Ti3Nb3Ir2 in Pmm2, neutral Ti vacancy (site 2 of 2), 32-atom cell
functional: DFT-HSE06
DOS within ~0.4 eV of EF: 0.648 states/eV per atom

tin antimonide (Sn3Sb4) in C2/m, monoclinic, substitutional Ga on the Sn site (GaSn) (site 1 of 3), site fraction 1/18
functional: DFT-PBEsol
substitutional energy: 0.06 eV

VW3Cr4 in P4/mmm, (110) surface, 8.4 Å film
functional: DFT-PBEsol
WF: 4.89 eV

TiPt3S8 in P-3m1, neutral Ti vacancy, 48-atom cell
functional: HSE06+D3(BJ)
theoretical largest spacing between adjacent energy levels near the Fermi level: 1.084 eV
theoretical energy of the lowest unoccupied state relative to the highest occupied state: 0.000 eV

Ti2ZrGeO8 in C222, orthorhombic, neutral missing O atom (VO) (next to 2 Ti and 1 Zr), simulation box of 72 atoms
functional: r²SCAN+D3(BJ)
theoretical largest spacing between adjacent energy levels near the Fermi level: 2.721 eV
theoretical energy of the lowest unoccupied state relative to the highest occupied state: 0.208 eV

W2Mo2GeSi7 in P4mm, neutral Mo vacancy (next to 10 Si), 48-atom cell
functional: DFT-r2SCAN
DOS within ~0.4 eV of EF: 0.142 states/eV per atom

tungsten molybdenum sulfide (W4MoS10) in R3m, rhombohedral, substitutional As on the S site (AsS) (site 5 of 10), site fraction 1/30
functional: r²SCAN+D3(BJ)-ATM
theoretical largest spacing between adjacent energy levels near the Fermi level: 0.672 eV
theoretical energy of the lowest unoccupied state relative to the highest occupied state: 0.000 eV

ruthenium nickel aluminum silicide (Ru2Ni3Al3Si2) in Amm2, orthorhombic
functional: revTPSS
remark: doubtful: it includes the strain energy of another functional's geometry
energy of mixing ΔE_mix (reference states: Ru2Ni3Al5 and Ru2Ni3Si5, both in space group Cmmm): -69.54 meV per atom

MgTiZn2 intermetallic in Fm-3m, cubic, (110) facet, film 11.1 angstroms in thickness
functional: DFT-HSE06
theoretical energy band gap: 0.00 eV

Y8C4Bi(110) in C2/m, monoclinic, film 3.5 angstroms in thickness
functional: optB88-vdW
WF: 1.67 eV

zirconium vanadium antimonide (Zr6VSb2) in P31m, trigonal, substitutional Si on the Sb site (Si_Sb), site fraction 1/6
functional: DFT-PBEsol
DOS within ~0.4 eV of EF: 0.875 states/eV per atom

calcium arsenide (CaAs2) in Pnma, orthorhombic, (010) facet, film 5.7 angstroms in thickness
functional: DFT-r2SCAN
theoretical energy band gap: 0.00 eV

beta-zinc oxalate, substitutional Hg on the Zn site (HgZn), site fraction 1/6
functional: r²SCAN+D3(BJ)
substitutional energy: 2.96 eV

Sb3Se2 in R-3m, rhombohedral, neutral interstitial Sb (Sb_i), antimony-rich, 35 atoms/cell
functional: r²SCAN+D3(BJ)+SOC
remark: doubtful: it includes the strain energy of another functional's geometry
formation enthalpy: 0.77 eV

Mg2Au3Ag2Hg2 intermetallic in Cm, monoclinic
functional: MACE-MPA-0 (machine-learned potential)
shear modulus (VRH average): 18.84 GPa
Hill-averaged Young's modulus: 52.25 GPa
largest normal-mode wavenumber at the simulation cell's Brillouin-zone center: 193.1 cm^-1
νH: 0.387
longitudinal sound velocity vl (polycrystalline): 2.882 km s⁻¹
transverse acoustic velocity vT in polycrystalline form: 1.239 km s⁻¹

Ga3P2As(100) in C2/m, monoclinic, film 11.8 angstroms in thickness
functional: r²SCAN+rVV10
remark: doubtful: it includes the strain energy of another functional's geometry
surface energy: 0.95 J m-2